Simulation summary

reaction 5 Ni(dmap)2(g) + 3 AlI3(g) → Ni5Al3(s) + 5 Hdmap(g) + 5 CH3N(CH3)CH2C(CH3)O(g) + 9/2 I2(g), Hdmap: 1-dimethylamino-2-propanol, dmap: 1-dimethylamino-2-propoxide / CCSD(T) with measured sublimation enthalpies and rev-vdW-DF2's formation energy of the solid / reaction enthalpy at 298 K 8.33 eV